DFT results

We ran BEEF-vdW on rev-vdW-DF2 geometries on an ordered monolayer of the alcohol C10H5F17O (R-OH → RO* + H*, R = 1H,1H,2H,2H-perfluorodecyl, H* on a surface anion) on uncoated rutile-phase SnO2(110) (2.33 molecules per nm², 1 per cell) (remark: not checked against measurements; sensitive to the slab's thickness) and found that its reaction energy per molecule relative to the uncoated surface and gas-phase molecules (negative = favorable) is -2.18 eV.
When the gas-phase ligand exchange NiH(tmeda)Cl + BH3 → NiH2(tmeda) + BH2Cl (tmeda: tetramethylethylenediamine) is calculated with r2SCAN-D4//ωB97X-D3(BJ) (remark: not checked against measurements; a ground state's spin is unsure), the enthalpy of the transition state at 298 K relative to the separated reactants for step 1 of 2 on the triplet pathway is -4.6 kJ/mol.
We ran RPBE on monoclinic Ni3Sn4 in C2/m (remark: not checked against measurements) and found that its ballistic conductance per unit area across the (111) plane is 0.544 ×10¹⁵ S/m² and its orientation-averaged ballistic conductance per unit area is 0.517 ×10¹⁵ S/m².
We ran HSE06 on a Ba-for-Hf substitution paired with the H interstitial (Ba_Hf–H_i) in monoclinic hafnium oxide (in its lowest form at each charge) (remark: not checked against measurements) and found that its (-/3-) thermodynamic transition level above the valence band edge is 4.37 eV, its rate of change with pressure of ET − EV for the (-1/-3) level is 3 meV/GPa and its shift per unit pressure of the (-1/-3) trap depth measured from the conduction band edge, EC − ET is -3 meV/GPa.
We ran RPBE//rev-vdW-DF2 on Al(CH3)2 adsorbed on Al-terminated γ-TiAl(110) precovered with 7.3 I per nm² (1.37 nm² cell) (remark: the same calculation in rev-vdW-DF2 missed its lab check on clean surfaces; the surface itself rearranges; the layer rearranges into a lower form than its reference; an adsorbed state may be short-lived; the layer has a lower arrangement that the search missed; the search may have missed a lower arrangement of the layer; may include a further rebuilding of the surface) and found that its E_form (ref. Al(s), CH4(g), H2(g)) is 1.51 eV.
When an O atom (of a hydroxyl; neighbours Ga at 1.91 Å (which has 4 O), Ga at 1.94 Å (5 O); H at 0.970 Å; 0.97 Å from the defect) at interstitial H (charge +1; as a hydroxyl; nearest metals Ga at 2.4 Å, Ga at 2.5 Å, Ga at 2.9 Å, Ga at 3.0 Å and Ga at 3.0 Å) in amorphous Ga-Zn oxide (Ga:Zn = 5:1) (1 eV broadening, energy scale calibrated to ZnO's measured peak) is calculated with LAK with a full core hole on r2SCAN geometries (remark: not checked against measurements; a learned potential made the glass), the O K-edge σ_abs at peak 1 of 2 is 1.86 Mb and the σ_abs at O K-edge peak 2 of 2 is 0.72 Mb.
We ran HSE06 on r2SCAN+rVV10 geometries on wurtzite-phase AlN in which 12.5% of the cations are replaced by magnesium and 12.5% by zirconium, with the substituents filling entire cation columns along the polar axis (stress-free, Al36Mg6Zr6N48 cell, uniform polarization reversal through the layered hexagonal structure) (remark: not checked against measurements) and found that its energy barrier to polarisation reversal, ΔEb is 149.6 meV per formula unit.
We ran transition-state theory on r2SCAN+rVV10 on the reaction OH* + H2S → SH* + H2O (surface group's replacement) on hydroxylated anatase TiO2(001) (4.7 terminal OH nm⁻²) (1.28 nm² cell) (remark: not checked against measurements; the products lie above the transition state) and found that its log₁₀ of the rate of crossing the barrier from the gas, per free site, in s⁻¹, at p = 1 Torr and T = 100 °C is -1.6, its log₁₀ of the rate of crossing the barrier from the gas, per free site, in s⁻¹, at p = 1 Torr and T = 200 °C is -0.8, its log₁₀ of the rate of crossing the barrier from the gas, per free site, in s⁻¹, at p = 1 Torr and T = 300 °C is -0.3, its log₁₀ of the rate of crossing the barrier from the gas, per free site, in s⁻¹, at p = 1 Torr and T = 400 °C is 0.1, its common logarithm of the rate constant in s⁻¹ for the adsorbed reactant to cross the barrier at 100 °C is 3.2 and its common logarithm of the rate constant in s⁻¹ for the adsorbed reactant to cross the barrier at 200 °C is 5.1.
We ran r²SCAN on an O atom (bonded to 3 Ga; 3.01 Å from the defect) at an O vacancy (charge 0; the missing O was bonded to 1 In, 1 Ga and 1 Zn; nearest metals In at 1.3 Å, Ga at 1.7 Å, Zn at 3.2 Å, In at 3.4 Å and Zn at 3.5 Å) in amorphous mixed oxide of indium, gallium and zinc in the atomic proportions 1:2:1 (remark: such values missed their lab check; a learned potential made the glass; includes a lasting rearrangement of the glass) and found that its C_Q (e²qQ/h) of ¹⁷O is 6.38 MHz and its EFG asymmetry parameter η is 0.22.
When Σ3 (111)[1-10] symmetric tilt grain-boundary diffusion of the substitutional Cl–vacancy pair, vacancy on Al sites, in CsCl-type IrAl is calculated with RPBE (remark: not checked against measurements), the energy change on moving the defect from bulk IrAl to the boundary (negative if energetically favourable) is -0.14 eV.
When the reaction Pt(CH3)3Cp(g) + (CH3)3CNH2(g) → Pt(s) + CH3C(CH2)NH2(g) + 9/2 C2H4(g) is calculated with RPBE//rev-vdW-DF2 (remark: this method missed its lab check, putting depositions too far uphill), the ΔE_rxn (electronic) is 1.15 eV, the Gibbs reaction energy at 200 °C, all gases at 1 bar each is -1.68 eV, the Gibbs reaction energy at 300 °C, all gases at 1 bar each is -2.22 eV and the Gibbs reaction energy at 400 °C, all gases at 1 bar each is -2.75 eV.
When the bond scission of adsorbed CH2F2 that gives CHF2* and H* on rhodium (100) is calculated with rev-vdW-DF2 (remark: not checked against measurements), the reaction energy at infinite separation of the adsorbed species is -0.31 eV.
When N2H4* dissociation to NH2NH* + H* on Cl/Ir(111) with 7.8 Cl atoms/nm² (1.03 nm² cell) is calculated with harmonic transition-state theory on RPBE//rev-vdW-DF2 (remark: the layer rearranges into a higher form than its reference, and a lower one may exist; the barrier may be too high, as the path starts above the reactants' lowest state; the search may have missed a lower arrangement of the layer), the log10 kf(200 °C) in s⁻¹ is -3.3, the log10 kf(300 °C) in s⁻¹ is -0.4 and the log10 kf(400 °C) in s⁻¹ is 1.7.
We ran HSE06 on interstitial H near the interface of amorphous Al2O3 on ZnO(11-20) (2.3 Å into the ZnO from interface 1, bonded to 1 O at charge +1, bonded to 2 Zn at charge -1) (remark: one site in one model; this method missed its lab check) and found that its effective Hubbard correlation energy U of the defect at charge 0 is -3.73 eV.
We ran r²SCAN on an N dangling bond (backed by three Si) with S in place of the N near the interface of Si3N4 on Si(111) (5.1 Å into the amorphous Si3N4 from interface 1) (remark: one site in one model; not checked against measurements) and found that its passivation reaction energy (negative if exothermic) exchanging atoms with orthorhombic S8 and N2 molecules (Fermi level at mid-gap of Si) is 1.11 eV.
When an O atom (bonded to 2 In, 1 Ga and 1 Zn; 3.82 Å from the defect) at interstitial H (charge +1; as a hydroxyl; nearest metals Ga at 2.4 Å, Ga at 2.6 Å, In at 2.7 Å, Ga at 2.8 Å and Ga at 3.0 Å) in amorphous mixed oxide of indium, gallium and zinc in the atomic proportions 2:3:1 is calculated with HSE06 on r2SCAN geometries (remark: such values missed their lab check; a learned potential made the glass; the sign means little, as η is near 1), the C_Q (e²qQ/h) of ¹⁷O is -2.53 MHz.